Computed values

When LiLaS<sub>2</sub> (space group P2<sub>1</sub>/c, no. 14) is calculated with DFT (r2SCAN), the electron effective mass m<sub>e</sub>* at 12° from a is 0.67 m0, the electron effective mass along b is 0.96 m0 and the conduction-band effective mass at 12° from the normal to the (001) plane is 1.3 m0.
When P2Se7 (space group P-1) is calculated with r2SCAN+rVV10, the effective electron mass at 10° to the a* axis is 1.2 m0, the effective electron mass along a direction 5° from [010] is 2.4 m0 and the conduction-band effective mass at 13° from the normal to the (001) plane is 7.7 m0.